Within HSE06-D3(BJ)//r2SCAN+rVV10 with a CCSD(T) cluster correction, the etch step (*O)3Si(OH) + HF(g) + HF(g) → (*O)2SiF(OH) + *OH + HF(g) (HF breaking the Si-O back bond, with a second HF as the proton's relay) on amorphous SiO2 terminated by -OSi(CH₃)₃ at 2.1 nm⁻² and -OH at 2.1 nm⁻² (at the Si that starts bonded to O at 1.60, O at 1.61, O at 1.62 and O at 1.65 Å, whose 1.60 Å bond breaks, 1.45 nm² cell) (remark: r2SCAN+rVV10 missed its lab check on barriers; a better way to the gas may need less; a higher saddle may lie on the way; one patch of a glass that a learned potential made; one site of one small amorphous model) is found to have an overall reaction barrier, taken as the greatest climb from any state to a later one on the energy profile including desorption of 1.67 eV.